r2SCAN+rVV10 predicts that V2MoO8 (Cmm2, No. 35) has a D_calc of 3.82 g/cm^3, an energy relative to competing phases of 44 meV atom⁻¹ and a cohesive energy of 5.82 eV per atom.
r²SCAN predicts that the (100) facet of Hg3BeTe4 (P-43m, No. 215) has a valence band maximum below the vacuum level of 5.21 eV.
PBEsol+DMFT at 600 K with no U on the anions, paramagnetic, at long wavelengths gives CaMn(CO3)2 (R-3) a zero-frequency electronic refractive index n(0) within DMFT of 1.76. Measurements on it find a refractive index of 1.535 (kutnohorite, at 589 nm, along c).
r²SCAN predicts that columbite-type magnesium metavanadate (Pbcn, No. 60) has a net magnetization of 0.00 Bohr magnetons per atom.
r2SCAN+rVV10, from the optical spectrum predicts that Cu9S5 (R-3m) has a conduction-electron plasma energy of 2.25 eV.
r²SCAN gives the (010) facet of mercury(I) tungstate (C2/c, No. 15) a valence band maximum below the vacuum level of 7.09 eV.
HSE06 predicts that CuMg2V2O8 (P2_1/c, No. 14) (temperature: 300) has a four-phonon scattering rate normalized to the total rate for heat-carrying phonons at 300 K (BTE at the HSE06 level) of 6.9 % and a Λ50 at 300 K (phonon BTE, HSE06) of 48.9 nm.
r²SCAN predicts that Ba5SnI5 (C2/m, No. 12) has a calculated band gap Eg of 0.00 eV.
r²SCAN gives C49 zirconium disilicide a product λ⟨ω²⟩ of EPC constant and mean square phonon frequency of 226 meV² and a logarithmic average phonon frequency ω_log in r2SCAN, including any spin-orbit correction of 27.7 meV.
phonons alone in PBEsol, at 300 K gives Y3CuAl3Si2 (P-62m, No. 189) an electron λ_mfp(300 K) of 6.0 nm.
r2SCAN, with independent particles gives Zr5Te6 (P-3m1, No. 164) an extinction coefficient k of the film at 365 nm of 1.46 and a film RI at 365 nm of 2.57.
r²SCAN predicts that the (101) facet of MgHg4Te5 (I-4m2, No. 119) has a γ_surf of 0.23 J/m^2.
r2SCAN+rVV10 predicts that germanium disulphide (R-3m, No. 166) has a net magnetization of 0.00 Bohr magnetons per atom.
r²SCAN predicts that the (010) surface of ZrTiPd (Amm2) has a γ_surf of 1.88 J/m^2.
r²SCAN predicts that CeAu2Al2 (P4/nmm) has a mean atomic volume of 20.4 Å³ per atom.
r²SCAN gives LuP3O9 (Cc) an ε_inf of 2.51.